Calculated properties

Q: What does PET-OMat-S (machine-learned potential) give for hexagonal Sb (antimony) (P63/mmc)?
A: The ΔE (vs. Pm-3m phase) is 137.2 meV atom⁻¹.